First-principles data

the gas-phase dissociation RuOCl⁺ → RuCl + O⁺ by ωB97M-V//ωB97X-D3(BJ) (remark: not checked against measurements) => ΔE of dissociation at 0 K 9.13 eV
the gas-phase dissociation SeO2Br2⁺ → SeO2Br⁺ (rearranged) + Br by ωB97M-V//ωB97X-D3(BJ) (remark: not checked against measurements; the ion is at best metastable) => ΔE of dissociation at 0 K -0.70 eV
formation of the OAc⁻ fragment ion from gas-phase Pt(OAc)$_2$⁻ by neutral loss of Pt(OAc) by ωB97M-V//ωB97X-D3(BJ) (remark: not checked against measurements) => ΔE of dissociation at 0 K 2.96 eV
F⁺ elimination from GaFCl$_2$⁺ in vacuum to yield GaCl$_2$ by ωB97M-V//ωB97X-D3(BJ) (remark: not checked against measurements) => ΔE of dissociation at 0 K 10.87 eV
dissociation of MoO$_2$F$_2$⁻ into MoOF$_2$⁻ and O in the gas phase by ωB97M-V//ωB97X-D3(BJ) (remark: not checked against measurements; unsure, as CCSD(T) disagrees) => ΔE of dissociation at 0 K 6.53 eV
gas-phase dissociation CFCl3⁻ (much stretched) → CFCl2⁻ + Cl by ωB97M-V//ωB97X-D3(BJ) (remark: not checked against measurements) => ΔE of dissociation at 0 K 1.99 eV
gas-phase dissociation MoCpH(CO)3⁻ (rearranged) → MoCpH(CO)2⁻ + CO by ωB97M-V//ωB97X-D3(BJ) (remark: not checked against measurements; far from the other functionals) => ΔE of dissociation at 0 K 0.42 eV
gas-phase fragmentation of the FeI(CO)$_4$⁻ anion to I⁻ and neutral Fe(CO)$_4$ by ωB97M-V//ωB97X-D3(BJ) (remark: not checked against measurements; the double hybrid and the other functionals disagree; a ground state's spin is unsure) => ΔE of dissociation at 0 K 1.66 eV
the gas-phase dissociation AcOH⁺ → OAc + H⁺, parent molecule: acetic acid by ωB97M-V//ωB97X-D3(BJ) (remark: not checked against measurements) => ΔE of dissociation at 0 K 7.68 eV
gas-phase fragmentation of the TeHBr⁻ anion to H⁻ and neutral TeBr by ωB97M-V//ωB97X-D3(BJ) (remark: not checked against measurements) => ΔE of dissociation at 0 K 3.61 eV
gas-phase dissociation AlCl2(OMe)⁺ → AlCl(OMe) + Cl⁺ by ωB97M-V//ωB97X-D3(BJ) (remark: not checked against measurements) => ΔE of dissociation at 0 K 7.83 eV
gas-phase dissociation GaMe2(OMe)⁺ → GaMe(OMe)⁺ + CH3 by ωB97M-V//ωB97X-D3(BJ) (remark: not checked against measurements) => ΔE of dissociation at 0 K 0.95 eV
the gas-phase dissociation MgCl(OSiMe3)⁺ → MgCl + OSiMe3⁺ (rearranged) by ωB97M-V//ωB97X-D3(BJ) (remark: not checked against measurements) => ΔE of dissociation at 0 K 1.95 eV
gas-phase elimination of atomic fluorine from NbF$_4$⁺ yielding NbF$_3$⁺ by ωB97M-V//ωB97X-D3(BJ) (remark: not checked against measurements) => ΔE of dissociation at 0 K 5.77 eV
gas-phase fragmentation of the InFI⁻ anion to F⁻ and neutral InI by ωB97M-V//ωB97X-D3(BJ) (remark: not checked against measurements) => ΔE of dissociation at 0 K 2.80 eV
gas-phase dissociation n-C5H12⁺ → nPr⁺ (rearranged) + C2H5, parent molecule: pentane by ωB97M-V//ωB97X-D3(BJ) (remark: not checked against measurements) => ΔE of dissociation at 0 K 0.79 eV
the gas-phase dissociation InMe2(NC4H8)⁺ → InMe2 + NC4H8⁺ (rearranged), ligand: pyrrolidino by ωB97M-V//ωB97X-D3(BJ) (remark: not checked against measurements) => ΔE of dissociation at 0 K 1.12 eV
the gas-phase dissociation Si2HCl5⁻ → SiHCl2SiCl2⁻ + Cl, parent molecule: pentachlorodisilane by ωB97M-V//ωB97X-D3(BJ) (remark: not checked against measurements) => ΔE of dissociation at 0 K 2.61 eV
gas-phase dissociation MoO2Cl(OtBu)⁻ → MoOCl(OtBu)⁻ + O by ωB97M-V//ωB97X-D3(BJ) (remark: not checked against measurements; far from the other functionals) => ΔE of dissociation at 0 K 6.49 eV
the gas-phase dissociation Y(MeCp)3⁺ → Y(MeCp)2 + MeCp⁺ by ωB97M-V//ωB97X-D3(BJ) (remark: not checked against measurements; a ground state's spin is unsure) => ΔE of dissociation at 0 K 5.16 eV
gas-phase dissociation GeH2(NMe2)⁻ → GeH(NMe2) + H⁻ by ωB97M-V//ωB97X-D3(BJ) (remark: not checked against measurements) => ΔE of dissociation at 0 K 2.43 eV
the gas-phase dissociation NbOF3⁻ → NbOF2 + F⁻ by ωB97M-V//ωB97X-D3(BJ) (remark: not checked against measurements) => ΔE of dissociation at 0 K 4.02 eV
gas-phase SiH$_3$ elimination from SnH(SiH$_3$)⁻ yielding SnH⁻ by ωB97M-V//ωB97X-D3(BJ) (remark: not checked against measurements) => ΔE of dissociation at 0 K 2.66 eV
gas-phase dissociation CF3CF2CHF2⁻ (much stretched) → C2F5⁻ + CHF2, parent molecule: 1,1,1,2,2,3,3-heptafluoropropane by ωB97M-V//ωB97X-D3(BJ) (remark: not checked against measurements; the ion is at best metastable) => ΔE of dissociation at 0 K 1.81 eV
the gas-phase dissociation tBuCHO⁺ → tBu⁺ + HCO, parent molecule: 2,2-dimethylpropanal by ωB97M-V//ωB97X-D3(BJ) (remark: not checked against measurements) => ΔE of dissociation at 0 K 0.66 eV
the gas-phase dissociation GeClBr2⁻ → GeClBr⁻ + Br by ωB97M-V//ωB97X-D3(BJ) (remark: not checked against measurements) => ΔE of dissociation at 0 K 3.67 eV
gas-phase dissociation InCl3(NCMe)⁺ → InCl3 + MeCN⁺, NCMe: acetonitrile by ωB97M-V//ωB97X-D3(BJ) (remark: not checked against measurements) => ΔE of dissociation at 0 K 2.97 eV
gas-phase PF$_3$ elimination from RhH(PF$_3$)⁻ yielding RhH⁻ by ωB97M-V//ωB97X-D3(BJ) (remark: not checked against measurements) => ΔE of dissociation at 0 K 2.62 eV
formation of the NH$_2$⁻ fragment ion from gas-phase MoF$_5$(NH$_2$)⁻ by neutral loss of MoF$_5$ by ωB97M-V//ωB97X-D3(BJ) (remark: not checked against measurements) => ΔE of dissociation at 0 K 5.07 eV
IrCl4⁻ formation by gas-phase elimination of atomic O from IrOCl4⁻ by ωB97M-V//ωB97X-D3(BJ) (remark: not checked against measurements; unsure, as CCSD(T) disagrees) => ΔE of dissociation at 0 K 2.83 eV
gas-phase dissociation BCl(OtBu)⁺ → BCl⁺ + OtBu by ωB97M-V//ωB97X-D3(BJ) (remark: not checked against measurements) => ΔE of dissociation at 0 K 8.11 eV
CO⁺ formation by elimination of neutral RuH(CO)$_2$ from gas-phase RuH(CO)$_3$⁺ by ωB97M-V//ωB97X-D3(BJ) (remark: not checked against measurements) => ΔE of dissociation at 0 K 8.52 eV